Computed values

- In2Ga2N3Sb [R3m], 8 GPa: r²SCAN a-axis lattice constant 3.289 Å, length of lattice vector c 41.33 Å, crystallographic density Dx 6.856 g/cm^3, mean NN distance 2.091 Å, shortest Ga–X distance (X in the first shell) 1.918 Å, longest Ga–neighbour distance in the first coordination sphere 1.996 Å
- L11 PtPd: r²SCAN a-axis lattice constant 2.764 Å, length of lattice vector c 13.66 Å, crystallographic density Dx 16.63 g/cm^3, mean NN distance 2.764 Å
- Ga3AlNAs3 [Pmm2]: r²SCAN a-axis lattice constant 3.778 Å, cell parameter along the b axis 3.840 Å, length of lattice vector c 10.54 Å, crystallographic density Dx 5.157 g/cm^3, mean NN distance 2.276 Å
- GaGeSe [R-3m]: rVV10 a-axis lattice constant 3.963 Å, length of lattice vector c 33.64 Å, crystallographic density Dx 4.818 g/cm^3, mean NN distance 2.492 Å, avg. distance from Ge to its 4 NNs 2.457 Å
- sodium barium arsenide (NaBaAs) [P4/nmm]: r²SCAN a-axis lattice constant 4.775 Å, length of lattice vector c 7.963 Å, crystallographic density Dx 4.303 g/cm^3, mean NN distance 3.154 Å
- molybdenum silicide (Mo2Si) [I4/mcm]: r²SCAN a-axis lattice constant 5.933 Å, length of lattice vector c 4.918 Å, crystallographic density Dx 8.441 g/cm^3, mean NN distance 2.522 Å, avg. distance from Si to its 10 NNs 2.534 Å
- Ta5W [P4/mmm]: r²SCAN a-axis lattice constant 3.271 Å, length of lattice vector c 9.890 Å, crystallographic density Dx 17.08 g/cm^3, mean NN distance 2.820 Å
- zirconium molybdenum silicide (ZrMoSi) [P-62m]: r²SCAN a-axis lattice constant 7.059 Å, length of lattice vector c 3.505 Å, crystallographic density Dx 7.090 g/cm^3, mean NN distance 2.639 Å